First-principles data

When Sn incorporated on the C sublattice (Sn_C) in 3C-SiC (q = +3, 3 unpaired spins, without phonon-carrier scattering) is calculated with HSE06 (partly with r2SCAN force constants) + T-matrix and Boltzmann transport (remark: the same calculation in r2SCAN missed its lab check on dopants that give free carriers; the defect's scattering is probably a little low; leaves out scattering by the defect's spin or reorientation; may not be converged in the phonon mesh; from a small supercell, whose images affect the defect strongly), the lattice thermal conductivity κL (300 K, 1e17 defects/cm³) is 538 W/(m K), the lattice thermal conductivity (LTC) with 1 × 10^18 defects/cm^3 at T = 300 K is 515 W/(m K), the lattice thermal conductivity κl (300 K, 1e19 defects/cm³) is 404 W/(m K) and the κL at 300 K with 1 × 10²⁰ defects/cm³ is 176 W/(m K). When the elementary step RuCl2(CO)3* → RuCl(CO)3* + Cl* on NH-covered Ru(0001) with 7.9 preadsorbed NH per nm² (surface cell area 1.02 nm²) is calculated with r2SCAN+rVV10//rev-vdW-DF2 (remark: the same calculation in rev-vdW-DF2 missed its lab check on clean surfaces' barriers; the layer rearranges into a higher form than its reference, and a lower one may exist; the barrier may be too high, as the path starts above the reactants' lowest state), the activation energy from the adsorbed reactant is 0.77 eV. When an extra Ag atom in amorphous In2O3 (mean over cells' lowest sites) is calculated with DD-PBE0 on r2SCAN geometries (remark: not checked against measurements; a learned potential made the glass), the (2+/1+) level relative to the valence band maximum is 1.37 eV. When the splitting of adsorbed CH3CH(CH2)CH3 into adsorbed CH3C(CH2)CH3 and one hydrogen adatom on Al-terminated Al3Ta(110) with aluminum predeposited at an areal density of 17.2 atoms/nm² (surface cell area 1.4 nm²) is calculated with harmonic transition-state theory on optB88-vdW//rev-vdW-DF2 (remark: the same calculation in rev-vdW-DF2 missed its lab check on clean surfaces' barriers; the surface itself rearranges), the log10(kf/s⁻¹) at 200 °C is 2.7, the log10(kf/s⁻¹) at 300 °C is 4.6 and the log10(kf/s⁻¹) at 400 °C is 5.9. We ran HISS on As on Ga's site near the interface of HfO2 on GaAs(110) (1.1 Å into the GaAs from interface 2, the lower (110) face of GaAs against HfO2, at a site bonded to 3 As + 1 O) (remark: one site in one model; the same calculation in HSE06 missed its lab check) and found that its Et − Ev (+2/0), GaAs is 0.18 eV. When a recoiling Al atom in AlF3 (α-AlF3, 6 F neighbours, 176-atom supercell at 0 K, PKA direction [-0.28 1 -0.72 -0.28], 24° from the closest bond direction, impact parameter 0.8 Å with the F atom 1.6 Å ahead, single trajectory at E_PKA = 74 eV) is calculated with HSE06 on r2SCAN geometries (remark: not checked against measurements), the excess potential energy ΔE_pot over the pristine lattice at the trajectory's highest-energy snapshot is 47.29 eV. When perovskite BaTiO3 with 6 Nd for Ba and 6 Al for Ti in 8 formula units (one quasi-random cell, stress-free, space group Ama2, pseudocubic axes a ≤ b ≤ c) is calculated with PBEsol on r2SCAN+rVV10 geometries (remark: this method missed its lab check), the electronic contribution to the permittivity along a is 5.06, the ε∞ (E ∥ b) is 5.06 and the clamped-ion dielectric constant in the c direction is 5.06. We ran HSE06 hybrid DFT on a Li interstitial defect (Li_i) in cubic CdTe (μi = μi(pure element) for every species) (remark: a lower state may be missing; not checked against measurements) and found that its midgap formation energy is -1.12 eV, its ground-state defect charge for EF − EV = Eg/2 is 1 e and its defect formation energy of the +1 charge state for EF at the valence band edge is -1.91 eV. We ran RPBE//rev-vdW-DF2 on Pt(CH2CHCH2)2 adsorbed on Si-terminated PtSi(011) (axes b < a < c) precovered with 3.8 CH2CHCH2 per nm² (surface cell area 1.58 nm²) (remark: the same calculation in rev-vdW-DF2 missed its lab check on clean surfaces; the layer rearranges into a higher form than its reference, and a lower one may exist) and found that its ΔE_ads (negative for stable adsorption) is -0.55 eV and its change in E_ads with respect to the pristine surface (positive = less strongly bound) is 1.86 eV. We ran HISS on P incorporated on the O sublattice (P_O) in wurtzite ZnO (spin magnetic moments of 0 and 1 μB in charge states +5 and +4, respectively, metastable in charge state +5) (remark: it has rearranged away from the named sites; the same atoms are lower as another defect; one charge is never the lowest (negative U); an unsure charge correction; from an extrapolated curve; such barriers missed their lab check, and real ones can be far lower) and found that its Eb,n (classical, CC diagram, q = +5 before capture) is 0.00 eV, its Marcus electron-capture barrier, q = +5 is 0.00 eV and its Marcus activation energy for hole capture by the defect in charge state +4 is 0.10 eV. When Zr at the Ru(0001)/TiN(111) coincidence interface with N-terminated TiN (areal solute density 1/1.01 nm⁻², commensurate 16:13 surface cells, θ = 13.9°, ε(TiN) = 0.3%, 0.3%) is calculated with r2SCAN meta-GGA (remark: not checked against measurements; an idealized interface, with no sites tried inside the TiN), the fracture-surface segregation energy of a solute in Ru, from a bulk substitutional site to the Ru fracture surface, negative if bound is -1.54 eV. When a loss peak (mostly the O-H stretch of weakly hydrogen-bonded OH bonded to Si) in the infrared difference spectrum (after less before, reacting groups only, field normal to the surface, 20 cm-1 line width) of the step O-SiMe3* + SiH2(NEt2)2 → O-SiH2(NEt2)* + SiMe3(NEt2) (earlier: SiMe3(NMe2) binds at O-H and loses NMe2 as HNMe2) on OH-terminated α-cristobalite SiO2(101) with 4.9 single Si-OH groups per nm² (cell area 1.6 nm²) is calculated with r2SCAN+rVV10 (remark: not checked against measurements; the product may have lower forms), the equivalent single-line IR intensity of the bleach (peak-height basis, per cell) is 17 km/mol.